PBE0-D3(BJ) gives gaseous Al(iPr-amd)Cl2 (iPr-amd: N,N'-diisopropylacetamidinate) a d(Al-N), central atom to ligand of 1.893 Å, a d(Al-Cl), central atom to ligand of 2.111 Å, a central-atom Al partial charge, IAO scheme of 1.05 e and a partial atomic charge of the central Al by Bader partitioning of 2.46 e.